Relaxed structures from a DFT study of a vacancy of Sc in Sc2O3 (Ia-3)

They can include metastable forms and reference structures, such as a clean host or a free molecule. Learned potentials proposed many of the starting structures, and made any amorphous part.

A periodic cell (O96Sc63, charge -2, net moment 1 μB), relaxed in HSE06:
159
Lattice="9.8337 0 -9.8337 -9.8337 -9.8337 0 -9.8337 0 -9.8337" pbc="T T T"
O -1.327 -1.221 -18.687
O -6.229 -5.892 -18.274
O -4.189 -3.694 -18.227
Sc -2.821 -4.863 -17.27
Sc -11.982 -9.782 -17.149
Sc -9.831 -7.369 -16.855
Sc -4.921 -2.486 -16.864
O -8.547 -8.894 -16.138
O -6.235 -3.986 -16.106
O -0.95 -1.376 -16.058
O -3.629 -0.924 -16.124
O -5.87 -8.451 -16.048
O -3.989 -6.304 -16.042
O -11.222 -8.534 -15.682
O -8.447 -6.214 -15.698
O -3.528 -3.609 -15.647
Sc -2.469 -7.015 -14.763
Sc -4.914 -4.913 -14.757
Sc -7.377 -2.815 -14.755
Sc -2.464 -2.102 -14.752
Sc -7.375 -7.729 -14.747
Sc 0.006 -0.004 -14.749
O -13.357 -8.552 -13.816
O -3.55 -8.534 -13.821
O -6.308 -6.211 -13.809
O -1.383 -3.62 -13.806
O 1.386 -1.292 -13.811
O -8.895 -8.448 -13.461
O -10.765 -6.302 -13.461
O -5.853 -3.526 -13.451
O -3.98 -1.387 -13.453
O -6.213 -8.894 -13.361
O -0.943 -6.296 -13.447
O -3.623 -5.85 -13.361
O -8.52 -3.985 -13.402
O 1.293 -3.976 -13.352
O -1.291 -0.94 -13.367
Sc -4.912 -7.37 -12.647
Sc 0.005 -2.461 -12.647
Sc -12.65 -9.832 -12.295
Sc -7.037 -4.923 -12.291
Sc -2.106 -4.911 -12.293
Sc 2.106 -0.004 -12.28
Sc 7.021 -0.011 -12.273
Sc -11.93 -4.857 -12.223
Sc -9.838 -7.359 -11.935
Sc 0.01 -7.346 -11.949
Sc -4.925 -2.46 -11.939
Sc 5.016 -2.465 -11.885
O -10.543 -3.693 -11.267
O -11.128 -8.91 -11.225
O -1.27 -8.861 -11.229
O -8.527 -5.892 -11.225
O 1.293 -5.836 -11.219
O -3.626 -3.973 -11.223
O -6.21 -0.939 -11.232
O 3.596 -0.922 -11.202
O -13.817 -8.456 -11.132
O -3.958 -8.38 -11.119
O -5.852 -6.291 -11.128
O -0.947 -3.522 -11.126
O -8.885 -1.355 -11.141
O 0.929 -1.392 -11.125
O -8.451 -8.552 -10.769
O -11.231 -6.241 -10.759
O -1.383 -6.194 -10.77
O -6.312 -3.618 -10.776
O 3.523 -3.61 -10.764
O -3.534 -1.294 -10.771
O 6.252 -1.175 -10.842
Sc -14.669 -4.87 -9.853
Sc 4.949 -0.022 -9.855
Sc -12.296 -7.741 -9.834
Sc -2.454 -7.717 -9.836
Sc -7.387 -7.019 -9.832
Sc 2.485 -6.997 -9.836
Sc -9.902 -4.883 -9.822
Sc -4.924 -4.914 -9.84
Sc 0.007 -4.907 -9.832
Sc -2.461 -2.809 -9.833
Sc -7.399 -2.105 -9.839
Sc 2.481 -2.097 -9.836
Sc -4.927 0.001 -9.836
Sc 0.001 0 -9.836
O -16.149 -8.554 -8.901
O -6.307 -8.522 -8.883
O -13.35 -6.243 -8.899
O -3.526 -6.194 -8.9
O -8.418 -3.621 -8.881
O 1.387 -3.622 -8.892
O -1.391 -1.294 -8.898
O -10.778 -8.452 -8.538
O -0.93 -8.459 -8.537
O -8.868 -6.328 -8.527
O 0.923 -6.301 -8.545
O -3.981 -3.518 -8.547
O -5.884 -1.393 -8.546
O 3.974 -1.368 -8.535
O -8.583 -0.924 -8.462
O -13.468 -8.912 -8.449
O -3.618 -8.867 -8.432
O -6.202 -5.84 -8.449
O -1.296 -3.971 -8.448
O 1.289 -0.936 -8.443
O -11.012 -4.061 -8.292
Sc -14.752 -7.359 -7.733
Sc -4.924 -7.365 -7.737
Sc -9.856 -2.547 -7.717
Sc 0.006 -2.457 -7.732
Sc -7.015 -9.825 -7.384
Sc -7.729 -4.922 -7.38
Sc -2.818 -4.911 -7.374
Sc 2.113 -4.92 -7.38
Sc -7.035 0.001 -7.379
Sc -2.107 0 -7.376
Sc -9.84 -7.365 -7.02
Sc -4.927 -2.458 -7.022
O -8.54 -8.884 -6.305
O -11.13 -5.888 -6.266
O -1.295 -5.857 -6.313
O -6.206 -3.977 -6.305
O -3.632 -0.938 -6.319
O -5.852 -8.436 -6.207
O -3.977 -6.294 -6.222
O -8.88 -3.531 -6.188
O 0.931 -3.527 -6.22
O -0.937 -1.38 -6.219
O -11.231 -8.552 -5.855
O -3.533 -3.617 -5.87
O -6.314 -1.291 -5.864
O 3.518 -1.281 -5.852
O -8.446 -6.204 -5.848
Sc -7.372 -7.72 -4.922
Sc -2.461 -7 -4.899
Sc -9.841 -4.921 -4.922
Sc -4.905 -4.904 -4.897
Sc -0.008 -4.912 -4.911
Sc -7.361 -2.817 -4.902
Sc -2.457 -2.095 -4.917
Sc -4.915 -0.002 -4.912
Sc -0.002 0 -4.917
Sc 4.906 -0.002 -4.916
O -6.3 -6.201 -3.983
O -1.394 -3.611 -4.018
O 1.401 -1.28 -3.987
O -3.971 -1.393 -3.653
O -8.89 -8.434 -3.631
O -3.617 -5.889 -3.566
O -5.86 -3.517 -3.63
O -6.206 -8.885 -3.535
O -1.288 -0.929 -3.54
Sc -4.91 -7.357 -2.816
Sc -0.008 -2.483 -2.813
Sc 2.113 0.001 -2.485
Sc -6.993 -4.891 -2.444
O -3.729 -4.083 -1.537
O -5.874 -6.321 -1.304
O -8.425 -8.52 -0.962
Sc -9.78 -9.778 -0.066

A periodic cell (O96Sc63, charge -1, net moment 2 μB), relaxed in HSE06:
159
Lattice="9.8337 0 -9.8337 -9.8337 -9.8337 0 -9.8337 0 -9.8337" pbc="T T T"
O -1.376 -1.296 -18.737
O -3.984 -3.548 -18.376
O -6.211 -5.862 -18.285
Sc -2.822 -4.922 -17.204
Sc -2.104 -0.006 -17.213
Sc -9.834 -7.37 -16.864
Sc -4.929 -2.436 -16.855
O -3.514 -1.118 -16.298
O -8.538 -8.885 -16.143
O -6.214 -4.027 -16.123
O -5.859 -8.447 -16.04
O -3.982 -6.32 -16.036
O -0.892 -1.378 -16.049
O -11.218 -8.542 -15.7
O -8.445 -6.212 -15.692
O -3.528 -3.665 -15.677
Sc -9.829 -9.827 -14.754
Sc -7.377 -2.811 -14.755
Sc -2.475 -2.102 -14.767
Sc -7.375 -7.725 -14.75
Sc -2.46 -7.022 -14.747
Sc -4.92 -4.917 -14.745
Sc 4.916 0 -14.749
O -3.531 -8.544 -13.807
O -6.31 -6.213 -13.801
O -1.375 -3.625 -13.815
O 1.402 -1.286 -13.814
O -13.19 -8.431 -13.639
O -8.888 -8.437 -13.458
O -10.761 -6.292 -13.454
O -0.947 -6.298 -13.455
O -5.864 -3.532 -13.454
O -6.208 -8.893 -13.363
O -3.627 -5.864 -13.354
O -8.551 -3.983 -13.352
O 1.297 -3.972 -13.366
O -1.249 -0.926 -13.369
O -3.797 -1.538 -13.349
Sc 0.003 -2.454 -12.654
Sc -4.917 -7.374 -12.642
Sc -7.73 -9.831 -12.292
Sc -11.932 -4.913 -12.291
Sc -7.028 -4.915 -12.288
Sc -2.106 -4.903 -12.297
Sc -2.812 -0.009 -12.32
Sc 7.024 -0.001 -12.291
Sc -9.847 -7.38 -11.937
Sc -0.005 -7.377 -11.937
Sc -4.913 -2.46 -11.938
Sc 4.919 -2.457 -11.937
O -11.123 -8.901 -11.204
O -1.298 -8.893 -11.221
O -8.549 -5.859 -11.217
O 1.296 -5.854 -11.229
O -3.623 -3.987 -11.208
O -6.212 -0.952 -11.216
O 3.629 -0.935 -11.234
O -13.823 -8.446 -11.087
O -3.97 -8.441 -11.127
O -5.859 -6.305 -11.126
O -10.776 -3.533 -11.117
O -0.938 -3.523 -11.13
O -8.901 -1.398 -11.113
O 0.944 -1.384 -11.132
O -8.449 -8.539 -10.775
O -11.227 -6.214 -10.77
O -1.386 -6.202 -10.775
O -6.314 -3.637 -10.766
O 3.533 -3.619 -10.777
O 6.312 -1.293 -10.777
O -3.541 -1.298 -10.725
Sc -4.913 -9.83 -9.836
Sc -12.298 -7.741 -9.83
Sc -2.454 -7.721 -9.833
Sc -7.376 -7.016 -9.835
Sc 2.464 -7.023 -9.85
Sc -9.839 -4.923 -9.827
Sc -4.915 -4.916 -9.832
Sc 0.006 -4.912 -9.839
Sc -12.297 -2.813 -9.82
Sc -2.459 -2.815 -9.831
Sc -7.378 -2.11 -9.835
Sc 2.463 -2.096 -9.836
Sc -4.921 -0.004 -9.836
Sc -0.001 -0.001 -9.831
O -16.146 -8.542 -8.888
O -6.296 -8.536 -8.938
O -13.366 -6.218 -8.889
O -3.519 -6.198 -8.898
O -8.449 -3.633 -8.89
O 1.394 -3.621 -8.895
O -1.382 -1.295 -8.889
O -0.935 -8.436 -8.553
O 3.992 -1.386 -8.583
O -10.777 -8.45 -8.532
O -8.895 -6.311 -8.535
O 0.942 -6.302 -8.549
O -6.211 -5.848 -8.454
O -3.975 -3.528 -8.538
O -5.865 -1.392 -8.535
O 1.292 -0.934 -8.459
O -13.464 -8.899 -8.431
O -3.625 -8.888 -8.446
O -11.13 -3.98 -8.439
O -1.284 -3.975 -8.449
O -8.539 -0.941 -8.445
Sc -14.753 -7.378 -7.73
Sc -4.92 -7.372 -7.725
Sc -9.829 -2.46 -7.735
Sc 0.012 -2.454 -7.727
Sc -7.02 -9.821 -7.351
Sc -7.73 -4.932 -7.366
Sc -2.804 -4.916 -7.377
Sc 2.104 -4.921 -7.375
Sc -7.023 0 -7.377
Sc -2.105 -0.003 -7.372
Sc -9.835 -7.381 -7.008
Sc -4.916 -2.457 -7.024
O -8.579 -8.908 -6.301
O -6.03 -8.293 -6.314
O -11.134 -5.862 -6.301
O -1.278 -5.85 -6.315
O -6.209 -3.97 -6.312
O -3.628 -0.941 -6.301
O -3.968 -6.301 -6.21
O -8.891 -3.532 -6.21
O 0.932 -3.541 -6.211
O -0.948 -1.397 -6.208
O 3.379 -1.403 -6.035
O -11.236 -8.547 -5.851
O -3.523 -3.62 -5.865
O -6.305 -1.29 -5.856
O -8.464 -6.209 -5.845
Sc -7.348 -7.736 -4.886
Sc -2.453 -7.022 -4.91
Sc -9.834 -4.92 -4.916
Sc -4.913 -4.914 -4.923
Sc 0.002 -4.915 -4.917
Sc -7.373 -2.813 -4.919
Sc -2.457 -2.107 -4.916
Sc -0.002 -0.005 -4.908
O -6.299 -6.162 -3.995
O -1.387 -3.622 -3.974
O 1.387 -1.296 -3.969
O -8.954 -8.463 -3.618
O -5.854 -3.512 -3.627
O -3.977 -1.386 -3.624
O -3.619 -5.808 -3.54
O -1.297 -0.95 -3.521
O -6.32 -8.712 -3.366
Sc -4.907 -7.399 -2.818
Sc 0.004 -2.459 -2.804
Sc -7.722 -9.82 -2.461
Sc -7.012 -4.915 -2.466
O -3.623 -3.975 -1.385
O -5.852 -6.292 -1.293
O -8.461 -8.538 -0.928
Sc -4.917 -4.919 0
Sc 0.002 0 -0.003

A periodic cell (O96Sc63, charge -3), relaxed in HSE06:
159
Lattice="9.8337 0 -9.8337 -9.8337 -9.8337 0 -9.8337 0 -9.8337" pbc="T T T"
O -1.37 -1.3 -18.744
O -3.989 -3.551 -18.372
O -6.212 -5.865 -18.288
Sc -2.837 -4.913 -17.193
Sc -2.122 -0.028 -17.198
Sc -9.841 -7.375 -16.864
Sc -4.943 -2.402 -16.836
O -3.501 -1.134 -16.328
O -8.528 -8.88 -16.149
O -6.22 -4.059 -16.115
O -0.858 -1.365 -16.053
O -5.855 -8.45 -16.039
O -3.983 -6.331 -16.037
O -11.21 -8.535 -15.707
O -8.445 -6.215 -15.691
O -3.543 -3.682 -15.662
Sc -9.839 -9.83 -14.763
Sc -7.378 -7.728 -14.751
Sc -7.365 -2.795 -14.778
Sc -2.515 -2.086 -14.776
Sc -2.462 -7.018 -14.748
Sc -4.93 -4.911 -14.746
O -3.532 -8.544 -13.812
O -6.316 -6.222 -13.796
O -1.366 -3.622 -13.822
O 1.414 -1.287 -13.816
O -13.173 -8.419 -13.616
O -8.883 -8.433 -13.459
O -0.948 -6.296 -13.454
O -5.874 -3.54 -13.452
O -6.206 -8.896 -13.365
O -10.756 -6.288 -13.45
O 1.304 -3.972 -13.368
O -1.234 -0.912 -13.377
O -3.626 -5.867 -13.349
O -8.56 -3.988 -13.348
O -3.782 -1.578 -13.334
Sc -0.003 -2.443 -12.67
Sc -4.917 -7.373 -12.644
Sc -7.732 -9.832 -12.296
Sc -11.939 -4.913 -12.296
Sc -7.031 -4.909 -12.291
Sc -2.102 -4.893 -12.304
Sc -2.831 -0.026 -12.348
Sc 7.023 0 -12.289
Sc -4.889 -2.448 -11.955
Sc -9.858 -7.388 -11.935
Sc -0.003 -7.38 -11.938
Sc 4.919 -2.454 -11.934
O -11.128 -8.906 -11.199
O -1.298 -8.893 -11.221
O -8.555 -5.861 -11.214
O 1.301 -5.852 -11.235
O -3.616 -3.994 -11.204
O -6.215 -0.958 -11.21
O 3.63 -0.933 -11.247
O -13.838 -8.46 -11.068
O -3.963 -8.435 -11.138
O -5.858 -6.305 -11.131
O -10.777 -3.536 -11.112
O -0.935 -3.515 -11.134
O -8.904 -1.402 -11.106
O 0.945 -1.382 -11.136
O -8.455 -8.538 -10.782
O -11.235 -6.218 -10.768
O -1.38 -6.196 -10.776
O -6.318 -3.644 -10.762
O 3.535 -3.613 -10.778
O 6.318 -1.291 -10.783
O -3.552 -1.303 -10.691
Sc 2.471 -7.019 -9.857
Sc -4.913 -9.821 -9.827
Sc -12.307 -7.754 -9.837
Sc -2.458 -7.719 -9.825
Sc -7.37 -7.022 -9.836
Sc -9.843 -4.927 -9.823
Sc -4.917 -4.917 -9.833
Sc 0.01 -4.907 -9.843
Sc -12.305 -2.815 -9.809
Sc -2.463 -2.812 -9.829
Sc -7.375 -2.114 -9.841
Sc 2.474 -2.08 -9.829
Sc -4.92 -0.013 -9.838
Sc 0 0 -9.833
O -6.281 -8.531 -8.975
O -16.151 -8.543 -8.883
O -13.368 -6.22 -8.888
O -3.515 -6.19 -8.903
O -8.453 -3.638 -8.889
O 1.402 -3.616 -8.898
O -1.378 -1.296 -8.884
O -0.929 -8.432 -8.56
O 0.944 -6.297 -8.554
O 4.005 -1.373 -8.598
O -3.618 -8.876 -8.456
O -10.778 -8.452 -8.53
O -8.898 -6.319 -8.532
O -6.217 -5.84 -8.462
O -1.278 -3.973 -8.452
O -3.975 -3.529 -8.535
O -5.87 -1.399 -8.528
O 1.295 -0.928 -8.467
O -13.463 -8.9 -8.419
O -11.135 -3.982 -8.431
O -8.535 -0.941 -8.445
Sc -14.752 -7.38 -7.732
Sc -4.945 -7.385 -7.711
Sc -9.83 -2.454 -7.728
Sc 0.024 -2.446 -7.731
Sc -7.731 -4.941 -7.362
Sc -2.802 -4.924 -7.375
Sc 2.106 -4.921 -7.37
Sc -7.022 0 -7.377
Sc -2.101 -0.002 -7.37
Sc -7.002 -9.808 -7.318
Sc -9.83 -7.391 -6.996
Sc -4.916 -2.461 -7.022
O -8.599 -8.922 -6.289
O -6.051 -8.256 -6.331
O -11.137 -5.862 -6.298
O -1.273 -5.847 -6.318
O -6.208 -3.967 -6.317
O -3.627 -0.938 -6.3
O -3.959 -6.294 -6.214
O -8.885 -3.538 -6.212
O 0.923 -3.546 -6.216
O -0.95 -1.4 -6.207
O 3.339 -1.415 -6.05
O -3.518 -3.612 -5.87
O -6.301 -1.289 -5.854
O -11.247 -8.547 -5.849
O -8.467 -6.212 -5.844
Sc -7.318 -7.748 -4.89
Sc -2.468 -7.039 -4.888
Sc -9.833 -4.917 -4.916
Sc -4.903 -4.923 -4.92
Sc 0 -4.917 -4.916
Sc -7.371 -2.816 -4.918
Sc -2.456 -2.106 -4.915
Sc -4.917 0 -4.916
Sc 0.006 -0.004 -4.903
O -6.29 -6.152 -4.004
O -1.388 -3.619 -3.975
O 1.377 -1.299 -3.959
O -8.975 -8.469 -3.613
O -3.613 -5.775 -3.551
O -5.85 -3.503 -3.629
O -3.979 -1.384 -3.627
O -1.305 -0.954 -3.517
O -6.332 -8.7 -3.338
Sc -4.89 -7.432 -2.83
Sc 0.008 -2.459 -2.802
Sc -7.711 -9.806 -2.468
Sc -6.996 -4.921 -2.473
O -3.621 -3.968 -1.378
O -5.844 -6.283 -1.294
O -8.463 -8.533 -0.922
Sc -4.917 -4.917 0.001
Sc 0 0 0.001
